Calculated properties

DFT (r2SCAN) gives Cu₃GaN (No. 221) (at 5 gigapascals) a calculated bandgap of 0.00 eV.
RPBE gives Ru5Pt3Ag2 (Cmmm) a density of electronic states g(E) within roughly 0.2 eV on either side of the Fermi level of 1.449 states/eV per atom, a degree of spin polarisation around EF of -0.83 % and a maximum local spin moment of 0.420 μ_B.